1. cubic ordered Mg$_{0.75}$Cd$_{0.25}$Te [P$\bar{4}$3m, No. 215], Ge$_{\mathrm{Cd}}$, alloy with ordered site occupancies: r2SCAN+rVV10 nearest-neighbor Ge-Te distance (charge state +2) 2.63 Å, Ge off-site displacement, q = +2 0.01 Å